Compound & Symmetry & Case & Theory & Remark & Result \\
\hline
Ca2ZnGa4Al3 & P-4m2 & Cd substituting for Zn, 1 in 4 & GGA-PBEsol & - & density of states N(E) averaged over approximately E_F ± 0.4 eV 0.222 states/eV per atom \\
Rh3La2MgGe4 & P-4m2, #115 & potassium substituting for lanthanum (K(La)), 1 out of 8 & optB88-vdW & - & density of states N(E) averaged over approximately E_F ± 0.4 eV 0.612 states/eV per atom \\
Sn7Nb10 & P-31m, #162 & gallium substituting for tin (Ga(Sn)) (6-fold site), 1 out of 14 & r²SCAN+SOC & - & density of states N(E) averaged over approximately E_F ± 0.4 eV 0.570 states/eV per atom \\
Ti2PBi & P63/mmc, #194 & - & DFT-LDA & - & density of states N(E) averaged over approximately E_F ± 0.4 eV 0.581 states/eV per atom \\
CoIr2V & P4/mmm, #123 & - & GGA-PBEsol & - & density of states N(E) averaged over approximately E_F ± 0.4 eV 0.715 states/eV per atom \\
C15 Ir2Yb & - & lutetium substituting for ytterbium (Lu(Yb)), 1 out of 8 & r²SCAN & - & density of states N(E) averaged over approximately E_F ± 0.4 eV 0.734 states/eV per atom \\
FeHf2Si2 & C2/m, #12 & aluminum substituting for silicon (Al(Si)) (next to 1 Fe, 7 Hf and 1 Si), 1 out of 12 & GGA-PBEsol & - & density of states N(E) averaged over approximately E_F ± 0.4 eV 0.566 states/eV per atom \\
Cu5Ge & Cmmm, #65 & neutral germanium on the copper site (Ge(Cu)) (site 1 of 3), calculated in a cell of 36 atoms & rVV10 & - & density of states N(E) averaged over approximately E_F ± 0.4 eV 0.290 states/eV per atom \\
Mo7V & P4/mmm, #123 & tantalum substituting for vanadium (Ta(V)), 1 out of 4 & DFT-LDA & - & density of states N(E) averaged over approximately E_F ± 0.4 eV 0.580 states/eV per atom \\
ordered Hf0.75Zr2.25O & R32, #155 & - & vdW-DF2 & - & density of states N(E) averaged over approximately E_F ± 0.4 eV 0.626 states/eV per atom \\
Au2V3Nb & Amm2, #38 & - & TPSS & - & density of states N(E) averaged over approximately E_F ± 0.4 eV 0.847 states/eV per atom \\
Al2Ti3HfC2 & P3m1, #156 & niobium substituting for titanium (Nb(Ti)) (site 3 of 3), 1 out of 12 & GGA-PBEsol & - & density of states N(E) averaged over approximately E_F ± 0.4 eV 0.378 states/eV per atom \\
Sn3In3Se8 & R-3m, #166 & tellurium substituting for selenium (Te(Se)) (next to 1 In and 3 Sn), 1 out of 16 & SCAN+rVV10 & - & density of states N(E) averaged over approximately E_F ± 0.4 eV 0.373 states/eV per atom \\
Ag3ZnAl6 & P-3m1 & neutral Al-on-Ag antisite (site 2 of 2), 40-atom cell & GGA-PBEsol & - & density of states N(E) averaged over approximately E_F ± 0.4 eV 0.329 states/eV per atom \\
W2La3N6 & I4/mmm, #139 & neutral native lanthanum interstitial (La(i)), calculated in a cell of 33 atoms & r²SCAN & - & density of states N(E) averaged over approximately E_F ± 0.4 eV 0.313 states/eV per atom \\
PbScBa2O6 & Fm-3m, #225 & - & r²SCAN+rVV10 & - & density of states N(E) averaged over approximately E_F ± 0.4 eV 0.714 states/eV per atom \\
Co4Hf3Ge2Si2 & C2/m, #12 & yttrium substituting for hafnium (Y(Hf)) (6-fold site), 1 out of 9 & GGA-PBEsol & - & density of states N(E) averaged over approximately E_F ± 0.4 eV 0.650 states/eV per atom \\
GaIn2Zr & P4/mmm, #123 & - & GGA-PBEsol & - & density of states N(E) averaged over approximately E_F ± 0.4 eV 0.427 states/eV per atom \\
A15 Nb3Si & Pm-3n & Mn substituting for Si, 25% Mn & DFT-LDA & - & density of states N(E) averaged over approximately E_F ± 0.4 eV 0.890 states/eV per atom \\
Ga2Hf8C3N3 & P-3m1, #164 & - & vdW-DF3-opt2 & - & density of states N(E) averaged over approximately E_F ± 0.4 eV 0.242 states/eV per atom \\
Ba2Zn4AlSn3 & P-4m2 & neutral Sn-on-Zn antisite (site 1 of 3), 30-atom cell & HSE & - & density of states N(E) averaged over approximately E_F ± 0.4 eV 0.237 states/eV per atom \\
TiW2 & I4/mmm & neutral O interstitial, 27-atom cell & r²SCAN & - & density of states N(E) averaged over approximately E_F ± 0.4 eV 0.737 states/eV per atom \\
Sc4Ge2N & I4/mmm, #139 & sulfur substituting for nitrogen (S(N)), 1 out of 5 & r²SCAN & - & density of states N(E) averaged over approximately E_F ± 0.4 eV 0.637 states/eV per atom \\
IrCr5 & P4/mmm, #123 & neutral chromium vacancy (V(Cr)) (14-fold site), calculated in a cell of 24 atoms & SCAN+rVV10 & doubtful & density of states N(E) averaged over approximately E_F ± 0.4 eV 0.612 states/eV per atom; near-E_F spin polarization 57.25 %; M_tot per cell 6.35 Bohr magnetons; largest atomic spin magnetic moment 2.181 Bohr magnetons \\
InAg2AuCa4 & R-3m, #166 & yttrium substituting for calcium (Y(Ca)) (14-fold site), 1 out of 16 & HSE & - & density of states N(E) averaged over approximately E_F ± 0.4 eV 0.457 states/eV per atom \\
TiMoS4 & P-6m2 & Hf substituting for Ti, 1 in 4 & rev-vdW-DF2 & - & density of states N(E) averaged over approximately E_F ± 0.4 eV 0.265 states/eV per atom \\
Ti4Pd2SiGe3 & Amm2 & - & r²SCAN+SOC & - & density of states N(E) averaged over approximately E_F ± 0.4 eV 0.605 states/eV per atom; enthalpy of mixing ΔH_mix from the P4/mbm end members Ti2PdSi2 and Ti2PdGe2 1.620 meV per atom \\
InCu4Pd & F-43m, #216 & magnesium substituting for indium (Mg(In)), 1 out of 4 & r²SCAN+SOC & - & density of states N(E) averaged over approximately E_F ± 0.4 eV 0.346 states/eV per atom \\
β-diniobium carbide & - & indium substituting for niobium (In(Nb)), 1 out of 18 & r²SCAN & - & density of states N(E) averaged over approximately E_F ± 0.4 eV 0.449 states/eV per atom \\
W2MoReS8 & Imm2 & neutral Mo-on-W antisite, 24-atom cell & r²SCAN+rVV10 & - & density of states N(E) averaged over approximately E_F ± 0.4 eV 0.236 states/eV per atom \\
PtRu5 & P-62m, #189 & - & r²SCAN+SOC & - & density of states N(E) averaged over approximately E_F ± 0.4 eV 0.901 states/eV per atom \\
Ta2WMoS8 & P3m1 & Cl substituting for S (site 6 of 8), 1 in 32 & rVV10 & - & density of states N(E) averaged over approximately E_F ± 0.4 eV 0.398 states/eV per atom \\